## HfPt3Si4 [Pm]
LDA (VWN) results
DOS near EF (about ±0.2 eV): 0.491 states/eV per atom

## zincblende scandium(III) nitride
HSE06 hybrid DFT results
theoretical Eg (direct): 3.652 eV
experiment: ScN (rock-salt, Fm-3m): smallest direct gap 2.1 eV

## TiMoN2 [P3m1]
DFT (PBE) results
cell length a: 3.093 Å
unit-cell edge length c: 5.790 Å
density: 5.949 g/cm^3
average nearest-neighbor distance: 1.949 Å

## Sb2Se2Te, sheet, -0.8% biaxial strain in its plane
DFT (PBEsol) results
remark: doubtful
IP: 5.36 eV

## Zr4Se3S3Te2, sheet
PBE+D3(BJ) results
remark: doubtful
vacuum work function: 5.24 eV

## copper sulphate (CuSO4) [F-43m]
DFT-LDA results
remark: doubtful: it includes the strain energy of another functional's geometry
heat of formation: -1.18 eV/atom
experiment: CuSO4 (orthorhombic, Pnma): formation enthalpy -771.4 kJ/mol

## InGaN2 [R-3m]
MACE-MPA-0 (machine-learned potential) results
C44: 93.12 GPa
VRH Poisson's ratio: 0.287
polycrystalline longitudinal elastic wave velocity vl: 6.268 km/s
aggregate shear-wave velocity VS: 3.425 km/s
Debye temperature from elastic constants: 506.7 K

## LiTaO3 [R-3c]
DFT (PBEsol) results
heat of formation: -2.75 eV/atom
experiment: LiTaO3 (hexagonal, R3c): formation enthalpy -1419.2 kJ/mol (298 K)

## W3MoSi8 [C2/m], +3% biaxial strain in the (010) plane
DFT (PBEsol) results
DOS near EF (about ±0.4 eV): 0.161 states/eV per atom
E(ε) − E(0): 39.91 meV atom⁻¹
average in-plane stress (σxx + σyy)/2 (tensile > 0): 14.90 GPa

## Ru3Rh [P-6m2], -1% biaxial strain in the (0001) plane
PET-MAD-S 1.6 (machine-learned potential) results
remark: without LO-TO splitting
highest optical phonon frequency at Γ: 239 cm-1

## RhIrAl2 [P4/mmm], on the lattice of RhCoAl2
DFT (PBE) results
remark: without LO-TO splitting
highest optical phonon frequency at Γ: 464 cm-1

## Mn6PtGe2O9 [Fm-3m]
PBE+U results
magnetic moment per atom: 0.00 μB per atom